compound, system, functional, remark, per-atom dissociation energy of the supported cluster into isolated adatoms [eV], Eb/n relative to isolated gas-phase atoms (positive = bound) [eV]
"Co_2 cluster on OH/H-terminated Si(100)-(2×1) (one OH and one H per dimer, all OH on the same side of the dimer row)", "lowest energy found, reactions with the surface allowed", r2SCAN+rVV10, "this method missed its lab check; an atom lies within the surface; it reacts with the surface, and a lower structure may well be missing", -0.27, 3.45